Computed values

PBE0-D3(BJ)/SMD//B3LYP-D4 with no outer waters run on the aqueous conversion of [WCl2(OH)2(H2O)2] (octahedral, triplet) to [WOCl2(H2O)3] (octahedral, singlet), balanced by liquid water (remark: not checked against measurements) finished: standard Gibbs energy change (ΔG°, 25 °C) = 37.5 kJ/mol
r2SCAN-D4/SMD//B3LYP-D4 with no outer waters run on aqueous conversion of [NiI2(H2O)4] (octahedral, triplet) to [NiI2(H2O)3] (square pyramidal, triplet), mass-balanced with liquid-phase water (remark: not checked against measurements) finished: standard Gibbs energy change (ΔG°, 25 °C) = 23.1 kJ/mol
ωB97M-V/SMD//B3LYP-D4 with no outer waters run on aqueous conversion of [Hf(C5H7O2)2(OH)2(H2O)] (pentagonal bipyramidal, singlet, ligand bound by 4 carbonyl O) to [Hf(C5H7O2)2(OH)2] (octahedral, singlet, ligand bound by 4 carbonyl O), balanced by liquid water; ligand, in any protonation state: acetylacetonate (remark: not checked against measurements) finished: standard Gibbs energy change (ΔG°, 25 °C) = -15.3 kJ/mol
ωB97M-V/SMD//B3LYP-D4 with no outer waters run on aqueous conversion of [Sc(SO4)2(H2O)4]⁻ (pentagonal bipyramidal, singlet, ligand bound by 3 sulfuryl O) to [Sc(SO4)2(H2O)3]⁻ (pentagonal bipyramidal, singlet, ligand bound by 4 sulfuryl O), balanced by liquid water; ligand, in any protonation state: sulfate (remark: not checked against measurements) finished: standard Gibbs energy change (ΔG°, 25 °C) = -8.8 kJ/mol
ωB97M-V/SMD//B3LYP-D4 with no outer waters run on aqueous conversion of [WO(C6H4O2)(C6H5O2)2] (distorted octahedral, singlet, ligand bound by 4 phenolic O and 1 phenolic OH, protonated at coordinated phenolic O and phenolic O) to [WO(C6H5O2)3(OH)] (octahedral, singlet, ligand bound by 3 phenolic O and 1 phenolic OH, protonated at coordinated phenolic O and phenolic O ×2), balanced by liquid water; ligand, in any protonation state: catecholate (remark: not checked against measurements) finished: standard Gibbs energy change (ΔG°, 25 °C) = 19.2 kJ/mol
ωB97M-V/SMD//B3LYP-D4 with 12 explicit outer waters and a learned potential's vibrations run on the aqueous conversion of [Zr(C8H4O4)(OH)2(H2O)3] (capped trigonal prismatic, singlet, ligand bound by 2 carboxyl O) to [Zr(C8H4O4)(OH)2(H2O)4] (dodecahedral, singlet, ligand bound by 2 carboxyl O), balanced by liquid water; ligand, in any protonation state: phthalate (remark: not checked against measurements; unsure by about 10 kJ/mol) finished: standard Gibbs energy change (ΔG°, 25 °C) = 11.0 kJ/mol
ωB97M-V/SMD//B3LYP-D4 with no outer waters run on aqueous conversion of [MoO(C2O4)(OH)(H2O)2] (distorted octahedral, doublet, ligand bound by 2 carboxyl O) to [MoO(C2HO4)(OH)2(H2O)2] (octahedral, doublet, ligand bound by 1 carboxyl O, protonated at carboxyl O), balanced by liquid water; ligand, in any protonation state: oxalate (remark: not checked against measurements) finished: standard Gibbs energy change (ΔG°, 25 °C) = 29.0 kJ/mol
PBE0-D3(BJ)/SMD//B3LYP-D4 with no outer waters run on aqueous conversion of [Hg(NO3)2(H2O)4] (distorted octahedral, singlet, ligand bound by 2 O) to [Hg(NO3)2(H2O)2] (seesaw, singlet, ligand bound by 2 O), balanced by liquid water; ligand, in any protonation state: nitrate (remark: not checked against measurements) finished: standard Gibbs energy change (ΔG°, 25 °C) = -16.4 kJ/mol
LC-ωPBE-D3(BJ)/SMD//B3LYP-D4 with no outer waters run on aqueous conversion of [Y(C2H6O7P2)(H2O)7]⁺ (capped square antiprismatic, singlet, ligand bound by 2 phosphoryl O, protonated at alcohol O and phosphoryl O ×2) to [Y(C2H6O7P2)(H2O)6]⁺ (square antiprismatic, singlet, ligand bound by 2 phosphoryl O, protonated at alcohol O and phosphoryl O ×2), balanced by liquid water; ligand, in any protonation state: 1-hydroxyethane-1,1-diphosphonate (remark: not checked against measurements) finished: standard Gibbs energy change (ΔG°, 25 °C) = -18.7 kJ/mol
LC-ωPBE-D3(BJ)/SMD//B3LYP-D4 with no outer waters run on aqueous conversion of [Hf(C2O4)(OH)(H2O)4]⁺ (pentagonal bipyramidal, singlet, ligand bound by 2 carboxyl O) to [Hf(C2O4)(OH)(H2O)5]⁺ (dodecahedral, singlet, ligand bound by 2 carboxyl O), balanced by liquid water; ligand, in any protonation state: oxalate (remark: not checked against measurements) finished: standard Gibbs energy change (ΔG°, 25 °C) = 19.1 kJ/mol
ωB97M-V/SMD//B3LYP-D4 with 12 explicit outer waters and a learned potential's vibrations run on aqueous conversion of [Sn(HSO4)(H2O)4]⁺ (square pyramidal, singlet, ligand bound by 1 sulfuryl O, protonated at sulfuryl O) to [Sn(HSO4)(H2O)3]⁺ (seesaw, singlet, ligand bound by 1 sulfuryl O, protonated at sulfuryl O), balanced by liquid water; ligand, in any protonation state: sulfate (remark: not checked against measurements; unsure by about 10 kJ/mol) finished: standard Gibbs energy change (ΔG°, 25 °C) = 9.0 kJ/mol
PBE0-D3(BJ)/SMD//B3LYP-D4 with no outer waters run on aqueous conversion of [Y(C3H2O4)2(H2O)5]⁻ (square antiprismatic, singlet, ligand bound by 3 carboxyl O) to [Y(C3H2O4)2(H2O)6]⁻ (dodecahedral, singlet, ligand bound by 2 carboxyl O), balanced by liquid water; ligand, in any protonation state: malonate (remark: not checked against measurements) finished: standard Gibbs energy change (ΔG°, 25 °C) = 19.9 kJ/mol
ωB97M-V/SMD//B3LYP-D4 with 12 explicit outer waters and a learned potential's vibrations run on aqueous conversion of [Ti(C2H8O7P2)(OH)2(H2O)2]²⁺ (octahedral, singlet, ligand bound by 2 phosphoryl O, protonated at alcohol O and phosphoryl O ×4) to [Ti(C2H7O7P2)(OH)(H2O)4]²⁺ (pentagonal bipyramidal, singlet, ligand bound by 2 phosphoryl O, protonated at alcohol O and phosphoryl O ×3), balanced by liquid water; ligand, in any protonation state: 1-hydroxyethane-1,1-diphosphonate (remark: not checked against measurements; unsure by about 10 kJ/mol; a species often fell apart among outer waters) finished: standard Gibbs energy change (ΔG°, 25 °C) = 57.0 kJ/mol
r2SCAN-D4/SMD//B3LYP-D4 with no outer waters run on aqueous conversion of [Ba(H2PO4)(H2O)8]⁺ (capped square antiprismatic, singlet, ligand bound by 1 phosphoryl O, protonated at phosphoryl O ×2) to [Ba(H2PO4)(H2O)7]⁺ (dodecahedral, singlet, ligand bound by 1 phosphoryl OH, protonated at coordinated phosphoryl O and phosphoryl O), balanced by liquid water; ligand, in any protonation state: phosphate (remark: not checked against measurements) finished: standard Gibbs energy change (ΔG°, 25 °C) = -7.7 kJ/mol
r2SCAN-D4/SMD//B3LYP-D4 with no outer waters run on aqueous conversion of [Ba(C3H2O4)(OH)(H2O)5]⁻ (distorted capped trigonal prismatic, singlet, ligand bound by 1 carboxyl O) to [Ba(C3H2O4)(OH)(H2O)4]⁻ (capped octahedral, singlet, ligand bound by 2 carboxyl O), balanced by liquid water; ligand, in any protonation state: malonate (remark: not checked against measurements) finished: standard Gibbs energy change (ΔG°, 25 °C) = -6.2 kJ/mol
ωB97M-V/SMD//B3LYP-D4 with no outer waters run on aqueous conversion of [Ge(H3SiO4)2(OH)3]⁻ (trigonal bipyramidal, singlet, ligand bound by 2 O, protonated at O ×6) to [GeO(H3SiO4)2(OH)]⁻ (tetrahedral, singlet, ligand bound by 2 O, protonated at O ×6), balanced by liquid water; ligand, in any protonation state: silicate (remark: not checked against measurements) finished: standard Gibbs energy change (ΔG°, 25 °C) = 11.9 kJ/mol
r2SCAN-D4/SMD//B3LYP-D4 with no outer waters run on aqueous conversion of [Sb(H2PO4)2(OH)(H2O)] (seesaw, singlet, ligand bound by 2 phosphoryl O, protonated at phosphoryl O ×4) to [Sb(H2PO4)2(OH)(H2O)2] (square pyramidal, singlet, ligand bound by 2 phosphoryl O, protonated at phosphoryl O ×4), balanced by liquid water; ligand, in any protonation state: phosphate (remark: not checked against measurements) finished: standard Gibbs energy change (ΔG°, 25 °C) = -0.7 kJ/mol
PBE0-D3(BJ)/SMD//B3LYP-D4 with no outer waters run on the aqueous conversion of [TeO(C6H5O7)(OH)3]²⁻ (octahedral, singlet, ligand bound by 1 alcohol O and 1 carboxyl O, protonated at carboxyl O) to [TeO(C6H4O7)(OH)2]²⁻ (octahedral, singlet, ligand bound by 1 alcohol O and 2 carboxyl O), balanced by liquid water; ligand, in any protonation state: citrate (remark: not checked against measurements) finished: standard Gibbs energy change (ΔG°, 25 °C) = 9.9 kJ/mol
ωB97M-V/SMD//B3LYP-D4 with 12 explicit outer waters and a learned potential's vibrations run on aqueous conversion of [Ce(CHO2)(H2O)7]²⁺ (dodecahedral, doublet, ligand bound by 1 carboxyl O) to [Ce(CHO2)(H2O)7]²⁺ (square antiprismatic, doublet, ligand bound by 1 carboxyl O), ligand, in any protonation state: formate (remark: not checked against measurements; unsure by about 10 kJ/mol) finished: standard Gibbs energy change (ΔG°, 25 °C) = 9.0 kJ/mol
PBE0-D3(BJ)/SMD//B3LYP-D4 with no outer waters run on the aqueous conversion of [Hg(C3H3O4)(H2O)4]⁺ (distorted trigonal bipyramidal, singlet, ligand bound by 1 carboxyl O, protonated at carboxyl O) to [Hg(C3H3O4)(H2O)3]⁺ (tetrahedral, singlet, ligand bound by 1 carboxyl O, protonated at carboxyl O), balanced by liquid water; ligand, in any protonation state: malonate (remark: not checked against measurements) finished: standard Gibbs energy change (ΔG°, 25 °C) = -0.4 kJ/mol
ωB97M-V/SMD//B3LYP-D4 with no outer waters run on the aqueous conversion of [Ce(C2H4O7P2)(H2O)4]⁻ (roughly pentagonal bipyramidal, doublet, ligand bound by 3 phosphoryl O, protonated at alcohol O) to [Ce(C2H5O7P2)(OH)(H2O)5]⁻ (square antiprismatic, doublet, ligand bound by 2 phosphoryl O, protonated at alcohol O and phosphoryl O), balanced by liquid water; ligand, in any protonation state: 1-hydroxyethane-1,1-diphosphonate (remark: not checked against measurements) finished: standard Gibbs energy change (ΔG°, 25 °C) = 25.0 kJ/mol
ωB97M-V/SMD//B3LYP-D4 with no outer waters run on aqueous conversion of [Cu(C3H4N2)3(H2O)2]²⁺ (square pyramidal, doublet, ligand bound by 3 ring N, protonated at ring N ×3) to [Cu(C3H4N2)3(H2O)]²⁺ (square planar, doublet, ligand bound by 3 ring N, protonated at ring N ×3), balanced by liquid water; ligand, in any protonation state: imidazole (remark: not checked against measurements) finished: standard Gibbs energy change (ΔG°, 25 °C) = 12.2 kJ/mol
PBE0-D3(BJ)/SMD//B3LYP-D4 with no outer waters run on aqueous conversion of [Co(NO3)(OH)(H2O)4]⁺ (octahedral, singlet, ligand bound by 1 O) to [Co(NO3)(OH)(H2O)4]⁺ (octahedral, quintet, ligand bound by 1 O), ligand, in any protonation state: nitrate (remark: not checked against measurements; a closed shell was kept, though an open one is lower) finished: standard Gibbs energy change (ΔG°, 25 °C) = -28.9 kJ/mol
PBE0-D3(BJ)/SMD//B3LYP-D4 with no outer waters run on aqueous conversion of [Zr(C2O4)2(OH)(H2O)3]⁻ (dodecahedral, singlet, ligand bound by 4 carboxyl O) to [Zr(C2O4)2(OH)(H2O)]⁻ (octahedral, singlet, ligand bound by 4 carboxyl O), balanced by liquid water; ligand, in any protonation state: oxalate (remark: not checked against measurements) finished: standard Gibbs energy change (ΔG°, 25 °C) = -8.7 kJ/mol
ωB97M-V/SMD//B3LYP-D4 with no outer waters run on aqueous conversion of [Cu(C5H7O2)2]⁻ (distorted trigonal planar, singlet, ligand bound by 1 C and 2 carbonyl O) to [Cu(C5H7O2)2(H2O)]⁻ (seesaw, singlet, ligand bound by 3 carbonyl O), balanced by liquid water; ligand, in any protonation state: acetylacetonate (remark: not checked against measurements) finished: standard Gibbs energy change (ΔG°, 25 °C) = 30.3 kJ/mol
ωB97M-V/SMD//B3LYP-D4 with no outer waters run on aqueous conversion of [Hf(C3H4O3)(OH)4]²⁻ (distorted octahedral, singlet, ligand bound by 1 alcohol O and 1 carboxyl O) to [Hf(C3H5O3)(OH)5]²⁻ (octahedral, singlet, ligand bound by 1 carboxyl O, protonated at alcohol O), balanced by liquid water; ligand, in any protonation state: L-lactate (remark: not checked against measurements) finished: standard Gibbs energy change (ΔG°, 25 °C) = 29.5 kJ/mol
LC-ωPBE-D3(BJ)/SMD//B3LYP-D4 with no outer waters run on the aqueous conversion of [V(C2H5NO2)(OH)(H2O)4]²⁺ (octahedral, triplet, ligand bound by 1 carboxyl O, protonated at amine N) to [V(C2H5NO2)(OH)(H2O)3]²⁺ (octahedral, triplet, ligand bound by 2 carboxyl O, protonated at amine N), balanced by liquid water; ligand, in any protonation state: glycinate (remark: not checked against measurements) finished: standard Gibbs energy change (ΔG°, 25 °C) = 10.9 kJ/mol
ωB97M-V/SMD//B3LYP-D4 with 12 explicit outer waters and a learned potential's vibrations run on aqueous conversion of [Pb(C2H5O7P2)(H2O)3]⁻ (square pyramidal, singlet, ligand bound by 2 phosphoryl O, protonated at alcohol O and phosphoryl O) to [Pb(C2H5O7P2)(H2O)]⁻ (trigonal pyramidal, singlet, ligand bound by 2 phosphoryl O, protonated at alcohol O and phosphoryl O), balanced by liquid water; ligand, in any protonation state: 1-hydroxyethane-1,1-diphosphonate (remark: not checked against measurements; unsure by about 10 kJ/mol) finished: standard Gibbs energy change (ΔG°, 25 °C) = 5.0 kJ/mol
r2SCAN-D4/SMD//B3LYP-D4 with no outer waters run on the aqueous conversion of [Mn(C6H5O7)(OH)(H2O)4]²⁻ (distorted octahedral, sextet, ligand bound by 1 carboxyl O, protonated at alcohol O) to [Mn(C6H5O7)(OH)]²⁻ (tetrahedral, sextet, ligand bound by 1 alcohol OH and 2 carboxyl O, protonated at coordinated alcohol O), balanced by liquid water; ligand, in any protonation state: citrate (remark: not checked against measurements) finished: standard Gibbs energy change (ΔG°, 25 °C) = -24.3 kJ/mol
ωB97M-V/SMD//B3LYP-D4 with no outer waters run on the aqueous conversion of [NbOBr(OH)2(H2O)2] (distorted octahedral, singlet) to [NbOBr(OH)2(H2O)] (trigonal bipyramidal, singlet), balanced by liquid water (remark: not checked against measurements) finished: standard Gibbs energy change (ΔG°, 25 °C) = 16.1 kJ/mol
r2SCAN-D4/SMD//B3LYP-D4 with no outer waters run on the aqueous conversion of [Bi(C3H4N2)2(H2O)6]³⁺ (distorted dodecahedral, singlet, ligand bound by 2 ring N, protonated at ring N ×2) to [Bi(C3H4N2)2(H2O)5]³⁺ (pentagonal bipyramidal, singlet, ligand bound by 2 ring N, protonated at ring N ×2), balanced by liquid water; ligand, in any protonation state: pyrazole (remark: not checked against measurements) finished: standard Gibbs energy change (ΔG°, 25 °C) = -4.5 kJ/mol
ωB97M-V/SMD//B3LYP-D4 with no outer waters run on aqueous conversion of [Mn(C4H3O6)(H2O)3]⁻ (octahedral, sextet, ligand bound by 1 alcohol O and 2 carboxyl O, protonated at alcohol O) to [Mn(C4H4O6)(OH)(H2O)2]⁻ (octahedral, sextet, ligand bound by 2 alcohol OH and 1 carboxyl O, protonated at coordinated alcohol O ×2), balanced by liquid water; ligand, in any protonation state: L-tartrate (remark: not checked against measurements) finished: standard Gibbs energy change (ΔG°, 25 °C) = 7.9 kJ/mol